First-principles data

Ga2InNi3 [P6/mmm]
functional: r²SCAN
reflectivity (450 nm): 49 %
reflectivity (550 nm): 59 %
reflectivity (633 nm): 65 %
reflectivity (650 nm): 66 %

Hf6RuZn5 [Cmmm]
functional: r²SCAN
reflectivity (450 nm): 55 %
reflectivity (550 nm): 56 %
reflectivity (633 nm): 56 %
reflectivity (650 nm): 56 %

ScPt12Sn3 [P4/mmm]
functional: r²SCAN
reflectivity (450 nm): 59 %
reflectivity (550 nm): 63 %
reflectivity (633 nm): 60 %
reflectivity (650 nm): 59 %

GaCuY [Pnma]
functional: r²SCAN
reflectivity (450 nm): 40 %
reflectivity (550 nm): 48 %
reflectivity (633 nm): 56 %
reflectivity (650 nm): 58 %

ZnZrGe [I4/mmm]
functional: r²SCAN
reflectivity (450 nm): 47 %
reflectivity (550 nm): 46 %
reflectivity (633 nm): 47 %
reflectivity (650 nm): 48 %

Ga2AgSc3 [P4/mmm]
functional: r²SCAN
reflectivity (450 nm): 50 %
reflectivity (550 nm): 56 %
reflectivity (633 nm): 59 %
reflectivity (650 nm): 59 %

ordered Zr0.5Ti0.5Sb0.5P0.5 [P-6m2]
functional: r²SCAN
reflectivity (450 nm): 48 %
reflectivity (550 nm): 47 %
reflectivity (633 nm): 47 %
reflectivity (650 nm): 47 %

WRuZn [P4/nmm]
functional: r²SCAN
reflectivity (450 nm): 61 %
reflectivity (550 nm): 56 %
reflectivity (633 nm): 54 %
reflectivity (650 nm): 55 %